First-principles data

* bare Pd(111) surface, ordered monolayer of the thiol C6H6S (R-SH → RS* + ½ H2, R = phenyl): rev-vdW-DF2 (remark: not checked against measurements; r2SCAN+rVV10's magnetism here may be an artefact; a small difference, which magnifies errors) reaction energy per added molecule (on going from 3.81 to 4.36 per nm², negative if favourable) -0.9 eV, reaction energy per added molecule (on going from 4.36 to 5.09 per nm², negative if favourable) -0.9 eV